Within DFT (r2SCAN), BiF4 (I41/amd) is found to have a formation energy from the elements of -2.15 eV/atom.
Ca16RhSi7O32 (P1) was studied in DFT (r2SCAN), where its formation energy from the elements equals -3.16 eV/atom.
Within r2SCANh, the lanthanum scandium gallium oxide La24ScGa7O48 (Cm) is found to have a formation energy from the elements of -3.42 eV/atom.
Within DFT (r2SCAN), scheelite-type KOsO4 is found to have a formation energy from the elements of -1.41 eV/atom.
Within DFT-PBEsol, the Ta-Au compound Ta5Au (Cmmm) is found to have a formation energy from the elements of -0.04 eV/atom.
Ag2GaBSe4 (I-4) was studied in r2SCAN+rVV10, where its formation energy from the elements equals -0.32 eV/atom.
Within hybrid DFT (HSE06), the lanthanum bismuth oxide La3BiO7 (Cmcm) is found to have a formation energy from the elements of -2.75 eV/atom.
Within DFT (r2SCAN), the titanium nitride Ti3N (R-3c) is found to have a formation energy from the elements of -1.07 eV/atom.
Within rev-vdW-DF2, As2Se3 (arsenic(III) selenide) (R-3m) is found to have a formation energy from the elements of -0.12 eV/atom. In experiments on As2Se3 (phase not stated), the formation enthalpy is -103 kJ/mol (single crystal, 298.15 K, uncertainty 21 kJ/mol, direct synthesis calorimetry).
Within DFT (r2SCAN), CuIn2PSe2 (I-4m2) is found to have a formation energy from the elements of -0.50 eV/atom.
the zirconium rhenium silicide ZrReSi (P-62m) was studied in DFT (r2SCAN), where its formation energy from the elements equals -0.83 eV/atom.
Ba7CaTi20O36 (P1) was studied in r2SCAN+U, where its formation energy from the elements equals -3.08 eV/atom.
the barium tin sulfide Ba4SnS5 (R-3m) was studied in r2SCAN+rVV10, where its formation energy from the elements equals -2.02 eV/atom.
HeTi4Ni6Si2 (Cm) (no spin) was studied in DFT (r2SCAN), where its formation energy from the elements equals -0.32 eV/atom.
the barium tungsten oxide Ba3W2O9 (R-3c) was studied in DFT (r2SCAN), where its formation energy from the elements equals -2.92 eV/atom.
the yttrium platinum sulfide Y4PtS2 (Cmcm) was studied in DFT (r2SCAN), where its formation energy from the elements equals -1.72 eV/atom.
Co16InSi15 (Fm-3m) was studied in DFT (r2SCAN), where its formation energy from the elements equals -0.28 eV/atom.
TiNbFe4 (P-3m1) was studied in DFT (r2SCAN), where its formation energy from the elements equals -0.11 eV/atom.
Within DFT (r2SCAN), Sc6Cu5Ge (Immm) is found to have a formation energy from the elements of -0.37 eV/atom.
the Sr-Ca-Ag compound SrCa2Ag (Cmcm) was studied in DFT (r2SCAN), where its formation energy from the elements equals -0.16 eV/atom.
Within DFT (r2SCAN), the iron cobalt silicide FeCoSi (Pnma) is found to have a formation energy from the elements of -0.26 eV/atom.
Within DFT (r2SCAN), Mg5Tc2 (P63/mmc) is found to have a formation energy from the elements of 0.24 eV/atom.
Within HSEsol, the strontium magnesium zinc telluride SrMg3Zn12Te16 (I-4m2) is found to have a formation energy from the elements of -0.69 eV/atom.
InSbTe3 (R3m) was studied in vdW-DF-cx, where its formation energy from the elements equals -0.18 eV/atom.